{"compound": "CaMn(SeO4)2", "space_group": "I-4m2, #119", "method": "r2SCAN+U", "mean Bader basin volume (Ca) [Å³]": 11.0, "mean Bader basin volume (Mn) [Å³]": 10.3, "mean Bader basin volume (Se) [Å³]": 8.0, "mean Bader basin volume (O) [Å³]": 14.9}
{"compound": "Ca5Pd4", "space_group": "Pnma", "method": "DFT-r2SCAN", "mean Bader basin volume (Ca) [Å³]": 15.0, "mean Bader basin volume (Pd) [Å³]": 35.8}
{"compound": "Rb4La3PaTe8", "space_group": "R-3m, #166", "method": "r2SCAN+rVV10", "mean Bader basin volume (Rb) [Å³]": 30.0, "mean Bader basin volume (La) [Å³]": 24.1, "mean Bader basin volume (Pa) [Å³]": 25.1, "mean Bader basin volume (Te) [Å³]": 52.5}
{"compound": "Ta2IrSi2", "space_group": "C2/m, #12", "method": "DFT-r2SCAN", "mean Bader basin volume (Ta) [Å³]": 14.5, "mean Bader basin volume (Ir) [Å³]": 20.6, "mean Bader basin volume (Si) [Å³]": 12.9}
{"compound": "Nb2AuN", "space_group": "Cmcm", "method": "DFT-r2SCAN", "mean Bader basin volume (Nb) [Å³]": 13.4, "mean Bader basin volume (Au) [Å³]": 20.6, "mean Bader basin volume (N) [Å³]": 9.9}
{"compound": "C16H12F4N2", "space_group": "P21/c, #14", "method": "r2SCAN+rVV10", "mean Bader basin volume (C) [Å³]": 9.4, "mean Bader basin volume (H) [Å³]": 6.5, "mean Bader basin volume (N) [Å³]": 15.1, "mean Bader basin volume (F) [Å³]": 15.6}
{"compound": "Sc6Al2N", "space_group": "Fm-3m, #225", "method": "DFT-r2SCAN", "mean Bader basin volume (Sc) [Å³]": 13.5, "mean Bader basin volume (Al) [Å³]": 36.7, "mean Bader basin volume (N) [Å³]": 14.2}
{"compound": "La2Cu15Al2", "space_group": "R-3m, #166", "method": "DFT-r2SCAN", "mean Bader basin volume (La) [Å³]": 20.6, "mean Bader basin volume (Cu) [Å³]": 14.0, "mean Bader basin volume (Al) [Å³]": 10.8}
{"compound": "Sc2MgIn5", "space_group": "Amm2, #38", "method": "DFT-r2SCAN", "mean Bader basin volume (Sc) [Å³]": 13.7, "mean Bader basin volume (Mg) [Å³]": 7.9, "mean Bader basin volume (In) [Å³]": 28.9}
{"compound": "C2Br2F4", "space_group": "P21/c, #14", "method": "r2SCAN+rVV10", "mean Bader basin volume (C) [Å³]": 4.2, "mean Bader basin volume (Br) [Å³]": 35.1, "mean Bader basin volume (F) [Å³]": 14.7}
{"compound": "KCaCuF6", "space_group": "Imma", "method": "DFT-r2SCAN", "mean Bader basin volume (K) [Å³]": 20.7, "mean Bader basin volume (Ca) [Å³]": 11.7, "mean Bader basin volume (Cu) [Å³]": 6.9, "mean Bader basin volume (F) [Å³]": 15.0}
{"compound": "YAu9Zn3", "space_group": "C2/m", "method": "DFT-r2SCAN", "mean Bader basin volume (Y) [Å³]": 15.6, "mean Bader basin volume (Au) [Å³]": 20.2, "mean Bader basin volume (Zn) [Å³]": 11.2}
{"compound": "LaCuSi2", "space_group": "Cmcm, #63", "method": "DFT-r2SCAN", "mean Bader basin volume (La) [Å³]": 21.3, "mean Bader basin volume (Cu) [Å³]": 14.7, "mean Bader basin volume (Si) [Å³]": 19.5}
{"compound": "Na4CdP2", "space_group": "R-3m, #166", "method": "r2SCAN+rVV10", "mean Bader basin volume (Na) [Å³]": 11.1, "mean Bader basin volume (Cd) [Å³]": 39.2, "mean Bader basin volume (P) [Å³]": 48.9}
{"compound": "Ni13Ga9", "space_group": "C2/m, #12", "method": "DFT-r2SCAN", "mean Bader basin volume (Ni) [Å³]": 11.7, "mean Bader basin volume (Ga) [Å³]": 12.3}
{"compound": "Ce3O4Br", "space_group": "Cmcm, #63", "method": "r2SCAN+U", "mean Bader basin volume (Ce) [Å³]": 19.5, "mean Bader basin volume (O) [Å³]": 16.2, "mean Bader basin volume (Br) [Å³]": 37.8}
{"compound": "Al2SeO6", "space_group": "Pnnm, #58", "method": "DFT-r2SCAN", "mean Bader basin volume (Al) [Å³]": 3.2, "mean Bader basin volume (Se) [Å³]": 6.0, "mean Bader basin volume (O) [Å³]": 12.0}
{"compound": "Sr6PtAg5", "space_group": "Cmmm, #65", "method": "DFT-r2SCAN", "mean Bader basin volume (Sr) [Å³]": 20.7, "mean Bader basin volume (Pt) [Å³]": 39.0, "mean Bader basin volume (Ag) [Å³]": 35.9}
{"compound": "Mo3Ni2N", "space_group": "P4132, #213", "method": "DFT-r2SCAN", "mean Bader basin volume (Mo) [Å³]": 13.2, "mean Bader basin volume (Ni) [Å³]": 12.3, "mean Bader basin volume (N) [Å³]": 8.2}
{"compound": "BaCuAs", "space_group": "I41md, #109", "method": "r2SCAN+rVV10", "mean Bader basin volume (Ba) [Å³]": 26.1, "mean Bader basin volume (Cu) [Å³]": 18.4, "mean Bader basin volume (As) [Å³]": 28.9}
{"compound": "Ho(SeO3)Cl", "space_group": "Pnma, #62", "method": "DFT-r2SCAN", "mean Bader basin volume (Ho) [Å³]": 13.3, "mean Bader basin volume (Se) [Å³]": 16.4, "mean Bader basin volume (Cl) [Å³]": 33.0, "mean Bader basin volume (O) [Å³]": 15.7}
{"compound": "KNa2TlF6", "space_group": "R3, #146", "method": "DFT-r2SCAN", "mean Bader basin volume (K) [Å³]": 19.5, "mean Bader basin volume (Na) [Å³]": 8.3, "mean Bader basin volume (Tl) [Å³]": 15.8, "mean Bader basin volume (F) [Å³]": 17.4}
{"compound": "Yb2HgO4", "space_group": "C2/m, #12", "method": "DFT-r2SCAN", "mean Bader basin volume (Yb) [Å³]": 12.2, "mean Bader basin volume (Hg) [Å³]": 21.4, "mean Bader basin volume (O) [Å³]": 13.3}
{"compound": "LaMgCuGa2", "space_group": "I-4m2", "method": "DFT-r2SCAN", "mean Bader basin volume (La) [Å³]": 23.7, "mean Bader basin volume (Mg) [Å³]": 6.7, "mean Bader basin volume (Cu) [Å³]": 20.1, "mean Bader basin volume (Ga) [Å³]": 25.9}